Simulation summary

* monoclinic MoW3Te2Se6 (Pm): LDA (remark: doubtful: it includes the strain energy of another functional's geometry) mixing energy relative to W3MoTe8 and W3MoSe8 in the Pm structure -4.810 meV atom⁻¹